DFT results

We ran HSE12 on Ir2B3(10-10) surface (P63/mmc) (d_slab = 8.0 Å) and found that its calculated Eg is 0.00 eV.
We ran r2SCAN+SOC on Lu_{Ti} in MoSi2-type PdTi2 (1 out of 18) and found that its D(E) averaged from about 0.4 eV below to about 0.4 eV above EF is 0.716 states/eV per atom.